DFT results

When the (100) facet of orthorhombic TiCu$_{2}$ in Cmcm, no. 63 (slab thickness = 11.8 Å) is calculated with HISS, the calculated energy band gap is 0.00 eV.
When a neutral Ga vacancy (site 1 of 3) in rhombohedral InGa$_{3}$AlN$_{5}$ in R3m, no. 160 (relative to the pure elements, supercell of 40 atoms) is calculated with MACE-MPA-0 (machine-learned potential), the formation energy E$_{f}$ is 6.71 eV.
When Ca2Rh4AlSi3 in P-4m2 is calculated with DFT (r2SCAN), the density of states N(E) averaged over approximately E$_{F}$ ± 0.4 eV is 0.402 states/eV per atom.
We ran MACE-MPA-0 (machine-learned potential) on a neutral Al vacancy (next to 6 Al, 3 Ta and 3 W) in trigonal Ta$_{2}$WAlC$_{2}$ in P3m1, no. 156 (relative to the pure elements, supercell of 48 atoms) and found that its formation energy E$_{f}$ is 2.57 eV.
When Hg2Zn6S5Se3 in R3m is calculated with r2SCAN+D3(BJ), the calculated largest gap near E$_{F}$ is 0.244 eV and the calculated HOMO-LUMO gap is 0.244 eV.
We ran N12 on a film, in (11-20) orientation, of KZnP (about 8 Å thick, with rubidium in place of the outermost potassium) and found that its calculated min. direct gap is 1.374 eV.
We ran optPBE-vdW on cubic Sc$_{3}$ZnO in Pm-3m, no. 221 and found that its density of states N(E) averaged over approximately E$_{F}$ ± 0.4 eV is 0.523 states/eV per atom.
We ran DFT (r2SCAN) on a neutral S-on-Cu antisite in CsCuS in Cmcm (36-atom cell) (remark: doubtful) and found that its net spin magnetization integrated over the cell is 0.290 μ_B and its highest spin magnetic moment among all atomic sites is 0.026 μ_B.
When tetragonal LaNiGeN in P4/nmm, no. 129 is calculated with MACE-MPA-0 (machine-learned potential), the elastic constant C$_{44}$ is 50.81 GPa, the isotropic Poisson ratio (VRH) is 0.299, the longitudinal sound velocity v$_{l}$ (polycrystalline) is 4.573 km/s, the aggregate shear-wave velocity V$_{S}$ is 2.446 km/s and the Debye temperature derived from elastic moduli is 320.9 K.
When Pd at the Ir position in hexagonal Hf$_{2}$IrAl$_{3}$ in P6$_{3}$/mmc, no. 194 (1 out of 6) is calculated with GAM, the density of states N(E) averaged over approximately E$_{F}$ ± 0.4 eV is 0.795 states/eV per atom.
When Si at the Ti position in B2 TiRu in Pm-3m, no. 221 (1 out of 16) is calculated with BEEF-vdW (remark: doubtful: it includes the strain energy of another functional's geometry), the energy of substitution is -0.21 eV.
We ran DFT (r2SCAN) on Ge at the Ga position (14-fold site) in tetragonal Ir$_{3}$PtGa$_{4}$ in P4/mmm, no. 123 (1 out of 16) and found that its energy of substitution is 0.92 eV.
We ran DFT (r2SCAN) on the (100) surface of ScPtPdZn in I-4m2 (8.2 Å film) and found that its surface formation energy is 1.61 J/m2.
When tetragonal IrCo$_{2}$Ni in P4/mmm, no. 123 is calculated with DFT (PBEsol), the density of states N(E) averaged over approximately E$_{F}$ ± 0.4 eV is 1.345 states/eV per atom, the spin polarization near E$_{F}$ is -16.64 %, the G$_{Hill}$ is 132.9 GPa, the polycrystalline Young's modulus (Hill) is 337.5 GPa, the elastic constant C$_{11}$ is 371.8 GPa and the elastic constant C$_{12}$ is 185.5 GPa.
When hexagonal Zr$_{3}$IrGa$_{5}$ in P-62m, no. 189 is calculated with hybrid DFT (HSE06) (remark: doubtful: it includes the strain energy of another functional's geometry), the E$_{f}$ is -0.79 eV/atom.
We ran hybrid DFT (HSE06) on tetragonal Cs$_{3}$PtH$_{5}$ in P4/mbm, no. 127 and found that its unit-cell edge length a is 8.228 angstrom and its unit cell dimension c is 6.266 angstrom.